Computed values

TASK predicts that ScLiSTe [R-3m] has a calculated energy band gap of 2.00 eV.
GGA-PBEsol gives Ru2Pt3 [R-3m] (+2.4% biaxial strain in the (0001) plane, other dimensions held) a density of states within about 0.2 eV of the Fermi energy of 1.155 states/eV per atom, a strain energy of 36.31 meV/atom and a mean in-plane stress σ_∥ (positive = tensile) of 15.58 GPa.
vdW-DF-cx gives NiSe2 [P-3m1] a lowest zone-center optical phonon frequency (negative if imaginary) of 129.8 1/cm.
r2SCAN+D3(BJ) predicts that MgSe [P4/nmm] has a mean atomic volume of 23.4 Å³ per atom.